Calculated properties

Sc4Cu3Al in P4/mmm
functional: DFT (r2SCAN)
ε<sub>2</sub> at 3 eV excluding the intraband (Drude) term: 9.6
ε<sub>2</sub> at 5 eV excluding the intraband (Drude) term: 9.5

AgGe<sub>4</sub>Sr<sub>2</sub>Zn<sub>3</sub> in P-4m2, no. 115
functional: DFT (r2SCAN)
wavelength at the reflectance minimum: 580 nm
dip reflectivity R<sub>dip</sub>: 44 %

Ge<sub>2</sub>LaMgNi<sub>2</sub> in P-3m1, no. 164
functional: DFT (r2SCAN)
R(450 nm): 41 %
R(550 nm): 40 %
R(633 nm): 41 %
R(650 nm): 43 %

GaGeRe in I4mm, no. 107
functional: DFT (r2SCAN)
calculated band gap: 0.09 eV

CsMnO<sub>4</sub>P in Pna2<sub>1</sub>, no. 33
functional: r2SCAN+U
c-axis hole effective mass: 3.2 m_0
hole effective mass along the a axis: 30 m_0

Ra3TiTa2O9 in P-1
functional: r2SCAN+U
number of electrons in occupied 3d states per Ti atom: 2.4
mean energy of the filled titanium 3d states measured from the valence band edge: -1.90 eV
number of electrons in occupied 5d states per Ta atom: 2.4
mean energy of the filled tantalum 5d states measured from the valence band edge: -6.23 eV
number of electrons in occupied 2p states per O atom: 5.0
mean energy of the filled oxygen 2p states measured from the valence band edge: -5.02 eV

CaNb<sub>2</sub>O<sub>6</sub> in P-31m, no. 162
functional: r2SCAN shifted to the HSE06 gap
direct absorption onset at α = 1 μm⁻¹: 5.19 eV
calculated E<sub>onset</sub> − E<sub>g</sub>: 0.02 eV
direct absorption onset at α = 10 μm⁻¹: 5.36 eV
absorption coefficient at 589 nm from direct transitions: 0.00 per μm
ideal solar cell efficiency η (thickness L = 0.5 μm, direct absorption): 0.0 %

MnPt<sub>2</sub>Rh in Cmmm, no. 65
functional: DFT (r2SCAN)
shortest Mn–Pt bond length: 2.74 angstrom
shortest Rh–Pt bond length: 2.74 angstrom

GaIr<sub>2</sub>Ti<sub>3</sub> in P4/mmm, no. 123
functional: DFT (r2SCAN)
electric field gradient V<sub>zz</sub> at Ga: -9.19 ×10²¹ V/m²
Ga quadrupolar asymmetry parameter η<sub>Q</sub>: 0.00
absolute value of eQV_zz/h at the gallium nucleus: 38.0 MHz
highest-frequency Ga NQR line: 19.0 MHz

Mg4Pd2Ag3 in P-3m1
functional: DFT (r2SCAN)
number of electrons in occupied 4d states per Pd atom: 9.7
Pd 4d-band center vs. E<sub>F</sub> (occupied states): -2.96 eV
number of electrons in occupied 4d states per Ag atom: 9.9
Ag 4d-band center vs. E<sub>F</sub> (occupied states): -5.29 eV

AlNi<sub>2</sub>Pd<sub>8</sub> in C2/m, no. 12
functional: DFT (r2SCAN)
E<sub>f</sub>: -0.22 eV/atom

Hf<sub>2</sub>MnZn in P4/mmm, no. 123
functional: DFT (r2SCAN)
wavelength at the reflectance minimum: 500 nm
dip reflectivity R<sub>dip</sub>: 47 %

Ca<sub>2</sub>Ir<sub>3</sub>NiSn<sub>4</sub> in P-4m2, no. 115
functional: DFT (r2SCAN)
electric field gradient V<sub>zz</sub> at Ca: 1.29 ×10²¹ V/m²
Ca quadrupolar asymmetry parameter η<sub>Q</sub>: 0.31
absolute value of eQV_zz/h at the calcium nucleus: 1.27 MHz
highest-frequency Ca NQR line: 0.270 MHz
electric field gradient V<sub>zz</sub> at Ni: -2.69 ×10²¹ V/m²
Ni quadrupolar asymmetry parameter η<sub>Q</sub>: 0.00

Ca2MgGe2 in P4/mbm
functional: DFT (r2SCAN)
Ca local moment: 0.04 Bohr magnetons
Mg local moment: 0.04 Bohr magnetons

Y2ScIn in P21/m
functional: DFT (r2SCAN)
number of electrons in occupied 5p states per In atom: 2.6
In 5p-band center vs. E<sub>F</sub> (occupied states): -1.79 eV

Hf<sub>7</sub>O<sub>15</sub>Sr in P-1, no. 2
functional: DFT (r2SCAN)
bulk elastic modulus: 166 GPa